Calculated properties

| crystal | space group | case | method | calculated energy gap [eV] | measured |
|---|---|---|---|---|---|
| HfS2 | R-3m | under uniaxial strain of -1% in the [0001] direction | SG4 | 1.0 | unstrained HfS2 (P-3m1): band gap 1.9 eV |
| Zr6PtAl2 | P-62m | - | GGA-PBEsol | 0.0 | - |